compound & system & theory & remark & binding-energy shift of the Be 1s photoemission peak from its position in the defect-free material [eV] \\
\hline
bromellite (BeO) & substitutional F on the O site neighboring interstitial H (F_O–Hᵢ), charge -2, atom: Be with 1 H at 1.40 Å, 3 O at 1.71 to 1.93 Å, 1 F at 1.75 Å and 2 Be at 2.07 to 2.20 Å, 1.4 Å from the defect & r²SCAN ΔSCF & such values missed their lab check, which had only other elements & -2.06 \\